Calculated properties

orthorhombic SrAg₂SnS₄ [No. 23], p-type carriers by r2SCAN + SOC (remark: The undoped crystal's own electrons and holes change the coefficient by 10 μV/K or more up to 10¹⁸ per cm³ at 600 K and up to 10¹⁹ at 900 K, and the second set's often at heavier doping and lower temperature too. Those values hang on the gap, and on giving electrons and holes the same relaxation time. r2SCAN usually makes a gap too narrow. HSE06 gives these bands a gap of 1.11 eV) -> thermoelectric power at 900 K and a carrier density of 1e+18 cm⁻³ 164 μV K⁻¹, thermoelectric power at 900 K and a carrier density of 1e+19 cm⁻³ 340 μV K⁻¹, thermoelectric power at 900 K and a carrier density of 1e+20 cm⁻³ 170 μV K⁻¹
cubic CsAlO₂ (cesium aluminate) [No. 227], negative charge carriers (e⁻) by HSE06 + SOC -> peak relaxation-time-normalized power factor at 300 K 11 ×10¹⁰ W/(m K² s), peak relaxation-time-normalized power factor at 600 K 41 ×10¹⁰ W/(m K² s), peak relaxation-time-normalized power factor at 900 K 67 ×10¹⁰ W/(m K² s)